{"compound": "gaseous Al(CH3NCH2)(N(CH3)2)2", "method": "ωB97X-D3(BJ)", "dipole moment [D]": 1.13}
{"compound": "a-InGaZnO4 at a low density of 4.75 g/cm³", "system": "Ga atom (bonded to 4 O; 3.09 Å from the defect) at an O vacancy holding two H (charge +2; as one H on metal and a hydroxyl; the missing O was bonded to 1 In, 1 Ga and 1 Zn; nearest metals Ga at 1.8 Å, In at 2.1 Å, Zn at 2.6 Å, Ga at 3.1 Å and Zn at 3.8 Å)", "method": "LAK on r²SCAN geometries", "remark": "such values missed their lab check; a learned potential made the glass", "quadrupole coupling C_Q of ⁷¹Ga [MHz]": 12.1}
{"compound": "gas-phase dissociative electron attachment e⁻ + Ti(NH2)2(NMe2)2 → Ti(NH2)2(NMe2) + NMe2⁻", "method": "r²SCAN-D4//ωB97X-D3(BJ)", "remark": "not checked against measurements", "thermochemical threshold energy at 0 K [eV]": 2.80}
{"compound": "gaseous NbH2", "system": "name: niobium dihydride", "method": "binary-encounter-Bethe (BEB) theory on Hartree-Fock orbitals with an ωB97M-V threshold", "remark": "not checked against measurements; its ionization threshold is unsure; Hartree-Fock's electronic state may differ from DFT's", "total electron-impact ionization cross section at 50 eV [Å²]": 6.98, "total electron-impact ionization cross section at 70 eV [Å²]": 6.93, "total electron-impact ionization cross section at 100 eV [Å²]": 6.46, "total electron-impact ionization cross section at 200 eV [Å²]": 4.88, "total electron-impact ionization cross section at 500 eV [Å²]": 2.78, "total electron-impact ionization cross section at 1000 eV [Å²]": 1.66}
{"compound": "amorphous TiO2 film surface with an areal OH density of 4.1/nm²", "system": "reaction O-H* + HfCl4 → O-HfCl3* + HCl at a full inhibitor layer of butanethiol (bound by BuSH + OH* → C4H9S* + H2O; 2.7 per nm²), 1.46 nm² cell", "method": "optB88-vdW//r²SCAN+rVV10", "remark": "not checked against measurements; an unconfirmed saddle; one patch of a glass that a learned potential made", "transition-state energy (relative to the separated reactants) [eV]": -0.99, "activation barrier (from the adsorbed state) [eV]": 0.90, "shift of the transition-state energy by the inhibitor (inhibited less uninhibited surface, each at its best site) [eV]": 0.39}
{"compound": "dissociation of gaseous SiCl2(C2H4) into SiCl2 and C2H4", "method": "CCSD(T)//ωB97X-D3(BJ)", "remark": "not checked against measurements", "bond dissociation energy at 0 K [eV]": 0.93}
{"compound": "hydroxylated monoclinic HfO2(-111) surface (2.3 terminal OH/nm², 2.3 bridging OH/nm²)", "system": "Hf atom (in C3H8HfN; bonded to N, and to 3 O of the surface) of the adsorbed product of the step O-H* + (O)2Hf(NEtMe)2* → (O)3Hf(NEtMe)* + HNEtMe (earlier: Hf(NEtMe)4 binds at O-H and loses NEtMe as HNEtMe, then the grafted group loses NEtMe as HNEtMe to another O-H), coverage 0.76 per nm²", "method": "PBEsol ΔSCF on r²SCAN+rVV10 geometries", "remark": "not checked against measurements; the product may have lower forms; less sure for a transition metal in a compound", "core-level Hf 4f7/2 binding-energy shift (relative to Hf bonded to 4 N in gaseous Hf(NEtMe)4) [eV]": 0.69}
{"compound": "SiO2 on Si(001) under 1.5% biaxial tension", "system": "Si atom (bonded to 1 H at 1.46 Å, 1 O at 1.64 Å and 2 Si at 2.35 to 2.36 Å; 0.7 Å into the Si from the interface) in a stack", "method": "hybrid DFT (HSE06)", "remark": "one small model of the interface", "intrinsic-atomic-orbital (IAO) charge of Si (ground state) [e]": 0.69}
{"compound": "amorphous ZrO2", "system": "reaction Zr-O + H2O → Zr-OH + H-O of one molecule with one Zr-O bond, at one 2.01 Å bond picked for a low transition state, with the attacked Zr bonded to 7 O, and the leaving O to 2 Zr at an angle of 150° to the bond, before the molecule comes", "method": "r²SCAN+rVV10", "remark": "a learned potential made the glass", "Bader charge of the attacked Zr [e]": 2.67, "Bader charge of the leaving O [e]": -1.24}
{"compound": "gaseous SiCl2Br", "system": "name: bromodichlorosilyl radical", "method": "CCSD(T)//ωB97X-D3(BJ)", "remark": "not checked against measurements", "vertical ionization energy [eV]": 8.95, "vertical electron affinity [eV]": 2.00, "adiabatic electron affinity [eV]": 2.99, "anion vertical detachment energy [eV]": 3.80}
{"compound": "AlN (aluminum nitride)", "system": "point defect Si_N, net spin 0 μB at charge +5 and 1 μB at charge +4, in a metastable form at charge +4", "method": "HISS", "remark": "the same atoms are lower as another defect; it has rearranged away from the named sites; one charge is never the lowest (negative U); an unsure charge correction; the carrier changes its orbital on the way; one vibration describes it poorly; such barriers missed their lab check, and real ones can be far lower", "Marcus capture barrier (electron capture at charge +5) [eV]": 0.59, "classical capture barrier from the configuration-coordinate curves (hole capture at charge +4) [eV]": 0.03, "Marcus capture barrier (hole capture at charge +4) [eV]": 0.04}
{"compound": "reaction RhCl(PF3)2(g) + 1/6 Al(CH3)3(g) → Rh(s) + 1/6 AlCl3(g) + 2 PF3(g) + 1/2 CH3Cl(g)", "method": "CCSD(T) with measured sublimation enthalpies", "reaction enthalpy at 298 K [eV]": -0.68}
{"compound": "adsorbed NH2 on β-phase Mo2N(001) with a mixed Mo–N termination", "method": "rev-vdW-DF2", "remark": "this method missed its lab check", "formation energy (against NH3(g) and H2(g)) [eV]": -1.06}
{"compound": "the gas-phase dissociative electron attachment e⁻ + AuCl(PH3) → Au(PH3) + Cl⁻", "method": "CCSD(T)//ωB97X-D3(BJ)", "remark": "not checked against measurements", "thermochemical threshold energy at 0 K [eV]": 0.90}
{"compound": "Zn0.67Mg0.33O (wurtzite, [V_O] = 4.17% of O sites, uncompensated)", "system": "stress-free, one quasi-random Zn32Mg16O46 cell", "method": "hybrid DFT (HSE06)", "remark": "not checked against measurements", "longitudinal sound speed along c at open circuit [km/s]": 6.45}
{"compound": "clean TiN(100) surface", "system": "RuO4 adsorbed on a full inhibitor layer of butylphosphonic acid (bound by BuPO3H2 → PC4H10O3* + ½ H2; 5.6 per nm²), 1.78 nm² cell", "method": "optB88-vdW//r²SCAN+rVV10", "remark": "not checked against measurements; its electronic state is in doubt; the adsorbed precursor is ionized, so this holds only at about one per cell", "molecular adsorption energy (negative if bound) [eV]": -0.83}